Simulation summary

uncovered (111) face of platinum, surface Pt atom (bonded to 9 Pt, and to C of the adsorbate; 0.1 Å above the adsorbate-free surface's top heavy atom) beside the adsorbed product of the step RuCp2 → C10H9Ru* + H* (RuCp2 dissociates at a C-H bond of a ring), θ = 0.94 nm⁻² by r2SCAN+rVV10 (remark: the program warned about the relaxation's electronic state; the product may have lower forms) → shortest Pt–Pt bond length 2.77 angstrom, d_max(Pt–Pt) 2.88 angstrom, surface–adsorbate Pt–C bond length 1.95 angstrom